First-principles data

Q: What does r²SCAN give for Hg3SnSe2Te2 (P4mm)?
A: The density is 8.675 g/cm³, the mean distance to the nearest neighbour is 2.875 Å, the lattice constant a is 4.203 Å, the lattice constant c is 12.29 Å and the mean distance from the Hg site to its 6 nearest neighbours is 3.017 Å.